Calculated properties

## diamond cubic Si (Fd-3m), Cd on Si's site, charge +1, spin 3/2, about Td symmetry, nucleus: Si with 4 Si at 2.35 to 2.36 Å, 5.97 Å from the atom with the most spin, mean of 12 alike
PBEsol on HSE06 geometries results
net spin on the atom (in its Voronoi cell): 0.034 electrons

## 4H-silicon carbide, Mg_Si center, 4H polytype, charge +1, spin 3/2, on the quasi-cubic site of Si, about C3v symmetry, nucleus: Si with 4 C at 1.86 to 1.90 Å, 1.86 Å from the atom with the most spin, mean of 6 alike
PBEsol on HSE06 geometries results
net spin on the atom (in its Voronoi cell): 0.010 electrons

## monoclinic hafnium oxide (P21/c), B_i center, charge -2, spin 1/2, about C1 symmetry, nucleus: Hf with 7 O at 2.12 to 2.34 Å and 1 B at 2.26 Å, 2.26 Å from the atom with the most spin
PBEsol on HSE06 geometries results
remark: this charge is never the stable one
net spin on the atom (in its Voronoi cell): 0.048 electrons